First-principles data

compound & system & method & remark & relative energy of the two-OH form (intact molecule taken as zero) [eV] \\
\hline
one H₂O added to a-In-Ga-O (In:Ga = 2:1), either as a molecule or as 2 OH & at a site beside a void where it rests at charge 0 as two hydroxyls, with O bonded to Ga at 2.05 Å, In at 2.15 Å, In at 2.35 Å, and O bonded to Ga at 2.10 Å, In at 2.13 Å, In at 2.23 Å & r²SCAN & a learned potential made the glass; not checked against measurements, and a related check on crystals missed; one site in one model & -1.07 \\